Computed values

PBE+D3 gives Al5InP6 (P31m) (remark: doubtful: it includes the strain energy of another functional's geometry) a mixing energy relative to InP and AlP in the P63mc structure of 1.806 meV atom⁻¹.